Computed values

intermetallic TiPt7 (I4/mmm) | MACE-MPA-0 (machine-learned potential) | E_f -0.48 eV per atom